First-principles data

At the SCAN+rVV10 level, a (0 0 1)-oriented surface of CaNi4Si2 in P42/mnm (slab thickness = 9.0 Å) shows a work function of 4.03 eV.